When Sn incorporated on the Hf sublattice complexed with W incorporated on the Hf sublattice in monoclinic hafnium dioxide (charge 0, spin 1, about C1 symmetry, nucleus: Hf with 7 O at 2.04 to 2.25 Å, 3.41 Å from the atom with the most spin) is calculated with PBEsol on HSE06 geometries, the net spin on the atom (in its Voronoi cell) is 0.007 electrons. When the band of the bend of CH bonded to two C and Hf (mixed with the C-C stretch of CH bonded to two C and Hf; the 2nd highest in wavenumber of 4 such; 6 modes per cell) at the reacting site after the step O-H* + Hf(MeCp)2Me(OMe) → O-Hf(MeCp)2Me* + MeOH on SiO2(101) (α-cristobalite, 4.9 single silanols/nm²) (cell area 1.6 nm²) is calculated with r²SCAN+rVV10 (remark: the product may have lower forms), the share of the named motion in the band is 65 %.